Calculated properties

Q: What does r2SCAN give for Y5Mg in Cm?
A: The Y 4d contribution to N(EF) in states per eV per Y atom is 0.98.

Q: What does r2SCAN give for Cr6C2N in P-31m?
A: The Cr 3d contribution to N(EF) in states per eV per Cr atom is 0.71, the C 2p contribution to N(EF) in states per eV per C atom is 0.14 and the N 2p contribution to N(EF) in states per eV per N atom is 0.076.

Q: What does r2SCAN give for Pd3Ag3Au2 in Pmmm?
A: The Pd 4d contribution to N(EF) in states per eV per Pd atom is 0.40, the Ag 4d contribution to N(EF) in states per eV per Ag atom is 0.048 and the Au 5d contribution to N(EF) in states per eV per Au atom is 0.090.

Task: estimate the r2SCAN result for Mg5In8Sn in I-4.
Answer: In 5s contribution to N(EF) in states per eV per In atom 0.12, In 5p contribution to N(EF) in states per eV per In atom 0.35, Sn 5s contribution to N(EF) in states per eV per Sn atom 0.096 and Sn 5p contribution to N(EF) in states per eV per Sn atom 0.39

Task: estimate the r2SCAN result for EuAg4In8 in I4/mmm.
Answer: Eu 5d contribution to N(EF) in states per eV per Eu atom 0.35, Eu 4f contribution to N(EF) in states per eV per Eu atom 0.26, Ag 4d contribution to N(EF) in states per eV per Ag atom 0.047, In 5s contribution to N(EF) in states per eV per In atom 0.11 and In 5p contribution to N(EF) in states per eV per In atom 0.24

Task: estimate the r2SCAN result for BaMg12Au6 in R-3m.
Answer: Ba 5d contribution to N(EF) in states per eV per Ba atom 1.17 and Au 5d contribution to N(EF) in states per eV per Au atom 0.033

Q: What does r²SCAN+rVV10 give for FeNbMo2Se8 in Pmm2?
A: The Fe 3d contribution to N(EF) in states per eV per Fe atom is 0.52, the Nb 4d contribution to N(EF) in states per eV per Nb atom is 0.064, the Mo 4d contribution to N(EF) in states per eV per Mo atom is 0.043 and the Se 4p contribution to N(EF) in states per eV per Se atom is 0.12.

Q: What does r2SCAN give for Y5Sn3 in P63/mcm?
A: The Y 4d contribution to N(EF) in states per eV per Y atom is 0.72, the Sn 5s contribution to N(EF) in states per eV per Sn atom is 0.006 and the Sn 5p contribution to N(EF) in states per eV per Sn atom is 0.071.

Task: estimate the r2SCAN result for Sr2Pd3GaGe4 in P-4m2.
Answer: Sr 4d contribution to N(EF) in states per eV per Sr atom 0.35, Pd 4d contribution to N(EF) in states per eV per Pd atom 0.27, Ga 4s contribution to N(EF) in states per eV per Ga atom 0.052, Ga 4p contribution to N(EF) in states per eV per Ga atom 0.16, Ge 4s contribution to N(EF) in states per eV per Ge atom 0.062 and Ge 4p contribution to N(EF) in states per eV per Ge atom 0.47

Q: What does r2SCAN give for NbFe4Zn in F-43m?
A: The Nb 4d contribution to N(EF) in states per eV per Nb atom is 0.37, the Fe 3d contribution to N(EF) in states per eV per Fe atom is 0.39 and the Zn 3d contribution to N(EF) in states per eV per Zn atom is 0.011.

Q: What does r2SCAN give for Hf3Zr2Bi2 in C2/m?
A: The Hf 5d contribution to N(EF) in states per eV per Hf atom is 0.88, the Zr 4d contribution to N(EF) in states per eV per Zr atom is 0.78, the Bi 6s contribution to N(EF) in states per eV per Bi atom is 0.014 and the Bi 6p contribution to N(EF) in states per eV per Bi atom is 0.096.

Q: What does r2SCAN give for ScMgHfZr3 in P21/m?
A: The Sc 3d contribution to N(EF) in states per eV per Sc atom is 0.79, the Hf 5d contribution to N(EF) in states per eV per Hf atom is 0.72 and the Zr 4d contribution to N(EF) in states per eV per Zr atom is 0.77.

Q: What does r2SCAN give for RhZn3Ga in P213?
A: The Rh 4d contribution to N(EF) in states per eV per Rh atom is 0.28, the Zn 3d contribution to N(EF) in states per eV per Zn atom is 0.006, the Ga 4s contribution to N(EF) in states per eV per Ga atom is 0.059 and the Ga 4p contribution to N(EF) in states per eV per Ga atom is 0.19.

Q: What does r2SCAN give for Nb3GaC2 in P63/mmc?
A: The Nb 4d contribution to N(EF) in states per eV per Nb atom is 0.38, the Ga 4s contribution to N(EF) in states per eV per Ga atom is 0.009, the Ga 4p contribution to N(EF) in states per eV per Ga atom is 0.051 and the C 2p contribution to N(EF) in states per eV per C atom is 0.15.

Task: estimate the r²SCAN+rVV10 result for Ba2Au2P in C2/m.
Answer: Ba 5d contribution to N(EF) in states per eV per Ba atom 0.52, Au 5d contribution to N(EF) in states per eV per Au atom 0.059 and P 3p contribution to N(EF) in states per eV per P atom 0.44

Q: What does r2SCAN give for Sc2Ni2Ga in C2/c?
A: The Sc 3d contribution to N(EF) in states per eV per Sc atom is 0.73, the Ni 3d contribution to N(EF) in states per eV per Ni atom is 0.39, the Ga 4s contribution to N(EF) in states per eV per Ga atom is 0.019 and the Ga 4p contribution to N(EF) in states per eV per Ga atom is 0.55.